Calculated properties

Task: estimate the PBEsol result for AlAg in P3m1, No. 156.
Answer: density of states within about 0.2 eV of the Fermi level 0.280 states/eV per atom, mean Fermi velocity 8.005 10⁵ m/s, Drude plasma energy (mean over directions) 6.779 eV, Drude plasma energy (in the basal plane) 6.924 eV, Drude plasma energy (along c) 6.479 eV and resistivity times mean free path, ρλ (mean over directions) 11.37 10⁻¹⁶ Ω m²

Q: What does r²SCAN give for PtCuAl2 in P3m1?
A: The density of states within about 0.2 eV of the Fermi level is 0.318 states/eV per atom, the shear modulus (Hill average) is 47.31 GPa, the Young's modulus (Hill average) is 127.5 GPa, the elastic constant C11 is 189.4 GPa, the elastic constant C12 is 108.9 GPa and the elastic constant C13 is 99.09 GPa.